Computed values

intermetallic La2Cu4ZnGa3 (space group P-4m2) / r²SCAN / interband contribution to ε2 at 0.5 eV 93 / interband contribution to ε2 at 0.75 eV 48 / interband contribution to ε2 at 1 eV 32 / interband contribution to ε2 at 1.25 eV 26 / interband contribution to ε2 at 1.5 eV 18 / interband contribution to ε2 at 2 eV 12
Ti8C3N3S2 (space group P-3m1) / r²SCAN / interband contribution to ε2 at 3 eV 12 / interband contribution to ε2 at 5 eV 9.6
Y2Pd3Ge2 (space group C2/m) / r²SCAN / interband contribution to ε2 at 0.5 eV 38 / interband contribution to ε2 at 0.75 eV 42 / interband contribution to ε2 at 1 eV 33 / interband contribution to ε2 at 1.25 eV 22 / interband contribution to ε2 at 1.5 eV 21 / interband contribution to ε2 at 2 eV 15
lanthanum nickel silicide (La2Ni3Si) (space group Fmmm) / r²SCAN / interband contribution to ε2 at 0.5 eV 98 / interband contribution to ε2 at 0.75 eV 55 / interband contribution to ε2 at 1 eV 41 / interband contribution to ε2 at 1.25 eV 38 / interband contribution to ε2 at 1.5 eV 31 / interband contribution to ε2 at 2 eV 19
intermetallic Ca6PdIn5 (space group Immm) / r²SCAN / interband contribution to ε2 at 0.5 eV 51 / interband contribution to ε2 at 0.75 eV 21 / interband contribution to ε2 at 1 eV 15 / interband contribution to ε2 at 1.25 eV 16 / interband contribution to ε2 at 1.5 eV 12 / interband contribution to ε2 at 2 eV 8.9
intermetallic ScPd2ZnAl2 (space group P-3m1) / r²SCAN / interband contribution to ε2 at 0.5 eV 64 / interband contribution to ε2 at 0.75 eV 56 / interband contribution to ε2 at 1 eV 29 / interband contribution to ε2 at 1.25 eV 24 / interband contribution to ε2 at 1.5 eV 18 / interband contribution to ε2 at 2 eV 13
Sc2CoPd (space group P4/mmm) / r²SCAN / interband contribution to ε2 at 0.5 eV 18 / interband contribution to ε2 at 0.75 eV 18 / interband contribution to ε2 at 1 eV 18 / interband contribution to ε2 at 1.25 eV 20 / interband contribution to ε2 at 1.5 eV 16 / interband contribution to ε2 at 2 eV 10
intermetallic Ca2MgAu2Ga3 (space group Cm) / r²SCAN / interband contribution to ε2 at 0.5 eV 61 / interband contribution to ε2 at 0.75 eV 45 / interband contribution to ε2 at 1 eV 31 / interband contribution to ε2 at 1.25 eV 22 / interband contribution to ε2 at 1.5 eV 21 / interband contribution to ε2 at 2 eV 20
TiW2Se2S4 (space group P3m1) / r2SCAN+rVV10 / interband contribution to ε2 at 0.5 eV 8.6 / interband contribution to ε2 at 0.75 eV 8.3 / interband contribution to ε2 at 1 eV 3.3 / interband contribution to ε2 at 1.25 eV 3.0 / interband contribution to ε2 at 1.5 eV 3.8 / interband contribution to ε2 at 2 eV 3.7
intermetallic Sr2MgGa (space group Fm-3m) / r²SCAN / interband contribution to ε2 at 0.5 eV 43 / interband contribution to ε2 at 0.75 eV 32 / interband contribution to ε2 at 1 eV 20 / interband contribution to ε2 at 1.25 eV 17 / interband contribution to ε2 at 1.5 eV 20 / interband contribution to ε2 at 2 eV 17
intermetallic Pt9CuSn2 (space group P4/mmm) / r²SCAN / interband contribution to ε2 at 3 eV 18 / interband contribution to ε2 at 5 eV 6.5
intermetallic CaNi2Al4 (space group Pnma) / r²SCAN / interband contribution to ε2 at 3 eV 14 / interband contribution to ε2 at 5 eV 7.2
barium silicide (Ba2Si3) (space group Cmcm) / r²SCAN / interband contribution to ε2 at 3 eV 14 / interband contribution to ε2 at 5 eV 7.6
intermetallic Pd4Cu4Zn (space group I4/mmm) / r²SCAN / interband contribution to ε2 at 3 eV 10 / interband contribution to ε2 at 5 eV 5.5
intermetallic BaIrAl2 (space group R-3m) / r²SCAN / interband contribution to ε2 at 3 eV 5.6 / interband contribution to ε2 at 5 eV 5.8
intermetallic La8NiGa2 (space group C2/m) / r²SCAN / interband contribution to ε2 at 3 eV 12 / interband contribution to ε2 at 5 eV 4.8